| formula | symmetry | system | theory | remark | result |
|---|---|---|---|---|---|
| Ba2CaMnO6 | Fm-3m, No. 225 | - | DFT-PBEsol | - | ΔHf -2.4 eV atom⁻¹ |
| ScAuP2Se6 | P-31c, No. 163 | - | r²SCAN+D3(BJ) | - | calculated band-gap energy 1.3 eV |
| PtCuO2 | R-3m, No. 166 | - | TM | doubtful | average Fermi velocity 3.265 10⁵ m/s |
| Cs2MnF5 | P4/mmm, No. 123 | +1.5% biaxial strain in the (001) plane | DFT-PBEsol | not the ground state | total magnetic moment per atom 0.5 μB per atom |
| AcCd2BiO6 | R3, No. 146 | R3 order with 71% unlike pairs | DFT-r2SCAN | - | atomic volume 15 Å3/atom |
| C5FeSe5 | C2/c | +2% biaxial strain in the (100) plane | r²SCAN+rVV10 | - | unit-cell edge length a 13.43 Å; unit-cell edge length b 7.836 Å; lattice constant c 11.58 Å; mass per unit volume 3.086 g/cm³; average distance from each atom to its closest neighbor 1.692 Å; distance from carbon to the closest atom in its first coordination shell 1.681 Å |
| Mo3GaC2 | P63/mmc | - | DFT-r2SCAN | - | unit-cell edge length a 3.068 Å; lattice constant c 18.20 Å; mass per unit volume 8.539 g/cm³; average distance from each atom to its closest neighbor 2.223 Å |
| Sr2ZrIrO6 | C2/m | - | DFT-HSE06 | - | atomic volume 13 Å3/atom |
| C3H12GaN | R3m | - | r²SCAN+D3(BJ) | doubtful: two programs disagree under rVV10 | lowest zone-center optical phonon frequency (negative if imaginary) -39.35 cm^-1 |
| InSc2Al4N7 | R3m, No. 160 | on the lattice of InGa2Al4N7 | rSCAN | - | calculated smallest direct gap 2.228 eV |
| HfAu2 | I4/mmm, No. 139 | - | DFT (LDA) | - | density of states within about 0.2 eV of the Fermi energy 0.507 states/eV per atom; average Fermi velocity 3.060 10⁵ m/s |
| Re2GaC | P63/mmc, No. 194 | - | DFT-PBEsol | - | density of states within about 0.2 eV of the Fermi energy 0.802 states/eV per atom |
| C12H12Cl4CuN2 | P-1, No. 2 | - | DFT (LDA) | doubtful: the run may have ended in a false, metastable or unconverged electronic or spin state | highest spin moment of any atom 0.000 μ_B |
| SnBi2ZrO6 | R3, No. 146 | - | DFT-HSE06 | - | calculated band-gap energy 2.6 eV |
| AgCrTeF2 | P4/mmm, No. 123 | spins up-up-down | DFT (LDA) | - | total magnetic moment per atom 0.2 μB per atom |
| C6H18Cr2N12 | R-3, No. 148 | - | DFT-HSE06 | - | calculated band-gap energy 4.7 eV |